Ta3Mo2 in I4/mmm by DFT (PBEsol) -> electrical resistivity at 300 K 7.9 μΩ·cm
ZrNbCB in P4/mmm by DFT (r2SCAN) -> electrical resistivity at 300 K 31.6 μΩ·cm
CuAl5 in Pmmm, keeping the AgAl5 lattice by DFT (r2SCAN) -> electrical resistivity at 300 K 6.1 μΩ·cm
ZrTiSb in P4/nmm by DFT (PBEsol) -> electrical resistivity at 300 K 24.2 μΩ·cm
MoTaAlC in P63mc by DFT (PBEsol) -> electrical resistivity at 300 K 18.1 μΩ·cm
C49-titanium disilicide by DFT (r2SCAN) -> electrical resistivity at 300 K 17.3 μΩ·cm; vs observed: resistivity = 60 μΩ cm (C49)
Ir4CuAl3 in P4/mmm by DFT (r2SCAN) -> electrical resistivity at 300 K 7.1 μΩ·cm
HfNb2Si6 in C222 by DFT (PBEsol) -> electrical resistivity at 300 K 15.8 μΩ·cm
Au2PtIn in I4/mmm by DFT (r2SCAN) -> electrical resistivity at 300 K 13.2 μΩ·cm
ZrRuRh2B in P4/mmm by DFT (r2SCAN) -> electrical resistivity at 300 K 36.4 μΩ·cm
heazlewoodite (nickel subsulphide) by DFT (PBEsol) -> electrical resistivity at 300 K 15.7 μΩ·cm
LaYPtPd in Amm2 by DFT (r2SCAN) -> electrical resistivity at 300 K 20.9 μΩ·cm
Hf4C3N in P4/mmm by DFT (PBEsol) -> electrical resistivity at 300 K 14.4 μΩ·cm
Sc3Ir2Ag in Cmmm by DFT (PBEsol) -> electrical resistivity at 300 K 11.5 μΩ·cm
ZrPd2Cu in I4/mmm by DFT (r2SCAN) -> electrical resistivity at 300 K 11.1 μΩ·cm
TaV2Mo3 in Cmmm by DFT (r2SCAN) -> electrical resistivity at 300 K 6.6 μΩ·cm
MgScInAl in Pmmm by DFT (PBEsol) -> electrical resistivity at 300 K 8.4 μΩ·cm
CuNi2InSb in P3m1 by DFT (r2SCAN) -> electrical resistivity at 300 K 10.7 μΩ·cm
MgRh2ZnGa2 in P-3m1 by DFT (r2SCAN) -> electrical resistivity at 300 K 19.5 μΩ·cm
TiCu5 in F-43m by DFT (PBEsol) -> electrical resistivity at 300 K 77.3 μΩ·cm
Sc2InN in P63/mmc, on the lattice of Y2InN by DFT (r2SCAN) -> electrical resistivity at 300 K 60.6 μΩ·cm
Sr2AuCu in R3m by DFT (PBEsol) -> electrical resistivity at 300 K 14.0 μΩ·cm
MgY3C in Pm-3m by DFT (PBEsol) (remark: doubtful) -> electrical resistivity at 300 K 245.2 μΩ·cm
Co2Zn2Si in P-3m1, keeping the Co2Al2Si lattice by DFT (r2SCAN) -> electrical resistivity at 300 K 15.3 μΩ·cm
PtNi3Ge2Si2 in Amm2 by DFT (r2SCAN) -> electrical resistivity at 300 K 15.5 μΩ·cm
Zr5Zn in P4/mmm by DFT (PBEsol) -> electrical resistivity at 300 K 67.0 μΩ·cm
Ti5VC6 in P-3m1 by DFT (PBEsol) -> electrical resistivity at 300 K 36.2 μΩ·cm
Y3Mg2Al in P4/mmm by DFT (PBEsol) -> electrical resistivity at 300 K 82.6 μΩ·cm
La2SbTe in R-3m by DFT (r2SCAN) -> electrical resistivity at 300 K 22.1 μΩ·cm
Sc3CuIn2Al3 in P-62m by DFT (PBEsol) -> electrical resistivity at 300 K 38.0 μΩ·cm
W7Ir in Pm-3 by DFT (PBEsol) -> electrical resistivity at 300 K 29.6 μΩ·cm
Zr2Ga in P63/mmc by DFT (PBEsol) -> electrical resistivity at 300 K 53.8 μΩ·cm